With PBE0-D3(BJ)//ωB97X-D3(BJ), we obtain for the gas-phase dissociative electron attachment e⁻ + SiCl3(dmp) → SiCl2(dmp)⁻ (as loosely held pieces) + Cl (dmp: 3-dimethylaminopropyl) (remark: not checked against measurements) a thermochemical threshold energy at 0 K of 2.64 eV.
Calculations on the gas-phase dissociative ionization e⁻ + GaH(NH2) → GaH⁺ + NH2 + 2 e⁻ with CCSD(T)//ωB97X-D3(BJ) (remark: not checked against measurements) yield a thermochemical threshold energy at 0 K of 10.66 eV.
With B2GP-PLYP-D3(BJ)//ωB97X-D3(BJ), we obtain for the gas-phase dissociative ionization e⁻ + TiH2F2 → TiH2F + F⁺ + 2 e⁻ (remark: not checked against measurements) a thermochemical threshold energy at 0 K of 23.46 eV.
Calculations on the gas-phase dissociative electron attachment e⁻ + SiH3(CH2tBu) → SiH3 + CH2tBu⁻ with r2SCAN-D4//ωB97X-D3(BJ) (remark: not checked against measurements) yield a thermochemical threshold energy at 0 K of 3.33 eV.
With B2GP-PLYP-D3(BJ)//ωB97X-D3(BJ), we obtain for the gas-phase dissociative electron attachment e⁻ + Ru(allyl)Br(CO) → RuBr(CO) + allyl⁻ (remark: not checked against measurements; a ground state's spin is unsure) a thermochemical threshold energy at 0 K of 3.23 eV.
Calculations on the reaction MoO₂Cl(NH₂)(g) + e⁻ → MoOCl(NH₂)⁺(g) + O⁻(g) + e⁻ with CCSD(T)//ωB97X-D3(BJ) (remark: not checked against measurements; some of this molecule's thresholds have a large triples correction) yield a thermochemical threshold energy at 0 K of 13.15 eV.
With PBE0-D3(BJ)//ωB97X-D3(BJ), we obtain for the gas-phase dissociative electron attachment e⁻ + In(MeCp)Me2 → In(MeCp)Me + CH3⁻ (remark: not checked against measurements) a thermochemical threshold energy at 0 K of 2.50 eV.
Calculations on the gas-phase dissociative ionization e⁻ + AsOI2 → AsOI⁺ + I + 2 e⁻ with ωB97M-V//ωB97X-D3(BJ) (remark: not checked against measurements) yield a thermochemical threshold energy at 0 K of 9.75 eV.
With PBE0-D3(BJ)//ωB97X-D3(BJ), we obtain for F atom elimination from AuF₃ upon gas-phase electron capture to leave the AuF₂⁻ anion (remark: not checked against measurements) a thermochemical threshold energy at 0 K of -2.38 eV.
Calculations on the gas-phase ion-pair formation e⁻ + SnMe2F → SnMe2⁺ + F⁻ + e⁻ with CCSD(T)//ωB97X-D3(BJ) (remark: not checked against measurements) yield a thermochemical threshold energy at 0 K of 8.44 eV.
With B2GP-PLYP-D3(BJ)//ωB97X-D3(BJ), we obtain for the gas-phase ion-pair formation e⁻ + AsH2(OSiMe3) → AsH2⁻ + OSiMe3⁺ (rearranged) + e⁻ (remark: not checked against measurements) a thermochemical threshold energy at 0 K of 8.27 eV.
With B2GP-PLYP-D3(BJ)//ωB97X-D3(BJ), we obtain for electron-attachment-induced NH₂ loss from gas-phase Nb(NH₂)₂ giving Nb(NH₂)⁻ (remark: not checked against measurements; spin-contaminated) a thermochemical threshold energy at 0 K of 3.56 eV.
With r2SCAN-D4//ωB97X-D3(BJ), we obtain for the gas-phase dissociative electron attachment e⁻ + GeH3(iPr) → GeH3⁻ + iPr (remark: not checked against measurements) a thermochemical threshold energy at 0 K of 1.14 eV.
Calculations on the gas-phase dissociative ionization e⁻ + SiCl2(NH2)2 → SiCl2(NH2)⁺ + NH2 + 2 e⁻ with ωB97M-V//ωB97X-D3(BJ) (remark: not checked against measurements) yield a thermochemical threshold energy at 0 K of 11.70 eV.
With CCSD(T)//ωB97X-D3(BJ), we obtain for the reaction GeH(GeH₃)(g) + e⁻ → Ge(GeH₃)(g) + H⁻(g) (remark: not checked against measurements) a thermochemical threshold energy at 0 K of 2.18 eV.
Calculations on the gas-phase dissociative ionization e⁻ + WMe3 → WMe2 + CH3⁺ + 2 e⁻ with B2GP-PLYP-D3(BJ)//ωB97X-D3(BJ) (remark: not checked against measurements) yield a thermochemical threshold energy at 0 K of 12.78 eV.
Calculations on e + CoCl₂(NH₃) → Cl + CoCl(NH₃)+ + 2e (dissociative ionization, gas phase) with PBE0-D3(BJ)//ωB97X-D3(BJ) (remark: not checked against measurements) yield a thermochemical threshold energy at 0 K of 10.99 eV.
With ωB97M-V//ωB97X-D3(BJ), we obtain for the reaction SiOFBr(g) + e⁻ → SiOF(g) + Br⁻(g) (remark: not checked against measurements) a thermochemical threshold energy at 0 K of 0.39 eV.
Calculations on the gas-phase dissociative ionization e⁻ + NbF2Cl2 → NbFCl2 + F⁺ + 2 e⁻ with ωB97M-V//ωB97X-D3(BJ) (remark: not checked against measurements) yield a thermochemical threshold energy at 0 K of 22.96 eV.
With B2GP-PLYP-D3(BJ)//ωB97X-D3(BJ), we obtain for the gas-phase EI fragmentation pathway HCNH + e⁻ → [NH]⁺ + CH + 2e⁻ (parent molecule: iminomethyl radical) (remark: not checked against measurements; a ground state's spin is unsure) a thermochemical threshold energy at 0 K of 20.48 eV.
Calculations on the gas-phase dissociative electron attachment e⁻ + RuO2Br → RuO2 + Br⁻ with CCSD(T)//ωB97X-D3(BJ) (remark: not checked against measurements; some of this molecule's thresholds have a large triples correction) yield a thermochemical threshold energy at 0 K of -0.45 eV.
With CCSD(T)//ωB97X-D3(BJ), we obtain for ion-pair production of Cl⁻ and the loosely bound complex [GeH₂]⁺ from GeH₂Cl by electron impact in the gas phase (remark: not checked against measurements) a thermochemical threshold energy at 0 K of 8.33 eV.
Calculations on the reaction ZrCl₂I(g) + e⁻ → ZrClI⁺(g) + Cl⁻(g) + e⁻ with ωB97M-V//ωB97X-D3(BJ) (remark: not checked against measurements) yield a thermochemical threshold energy at 0 K of 8.77 eV.
Calculations on electron-attachment-induced PH₃ loss from gas-phase Pt(CO)₂(PH₃) giving Pt(CO)₂⁻ with B2GP-PLYP-D3(BJ)//ωB97X-D3(BJ) (remark: not checked against measurements) yield a thermochemical threshold energy at 0 K of 0.11 eV.
Calculations on the gas-phase dissociative ionization e⁻ + Ta(NtBu)Cl3 → TaCl3 + NtBu⁺ (rearranged) + 2 e⁻ with r2SCAN-D4//ωB97X-D3(BJ) (remark: not checked against measurements; a ground state's spin is unsure) yield a thermochemical threshold energy at 0 K of 12.04 eV.
With r2SCAN-D4//ωB97X-D3(BJ), we obtain for the gas-phase dissociative ionization e⁻ + As(vinyl)3 → As(vinyl)2⁺ + C2H3 + 2 e⁻ (remark: not checked against measurements) a thermochemical threshold energy at 0 K of 10.02 eV.
With PBE0-D3(BJ)//ωB97X-D3(BJ), we obtain for the EI fragmentation VI + e⁻ → I⁺ + V + 2e⁻ in the gas phase (remark: not checked against measurements; includes a large, rough spin-orbit shift; a ground state's spin is unsure) a thermochemical threshold energy at 0 K of 13.78 eV.
Calculations on the reaction WF₂(OH)(g) + e⁻ → WF(OH)(g) + F⁻(g) with ωB97M-V//ωB97X-D3(BJ) (remark: not checked against measurements; a ground state's spin is unsure) yield a thermochemical threshold energy at 0 K of 1.84 eV.
With r2SCAN-D4//ωB97X-D3(BJ), we obtain for the gas-phase dissociative ionization e⁻ + SiMe3Cl → SiMe3⁺ + Cl + 2 e⁻ (remark: not checked against measurements) a thermochemical threshold energy at 0 K of 11.24 eV.
With r2SCAN-D4//ωB97X-D3(BJ), we obtain for the gas-phase dissociative ionization e⁻ + AlH → Al + H⁺ + 2 e⁻ (remark: not checked against measurements) a thermochemical threshold energy at 0 K of 16.51 eV.
With ωB97M-V//ωB97X-D3(BJ), we obtain for the gas-phase dissociative electron attachment e⁻ + Ta(GeH3)Cl4 → Ta(GeH3)Cl3 + Cl⁻ (remark: not checked against measurements) a thermochemical threshold energy at 0 K of 0.20 eV.
Calculations on the reaction SnH₂Br₂(g) + e⁻ → SnHBr₂⁺(g) + H⁻(g) + e⁻ with PBE0-D3(BJ)//ωB97X-D3(BJ) (remark: not checked against measurements) yield a thermochemical threshold energy at 0 K of 10.22 eV.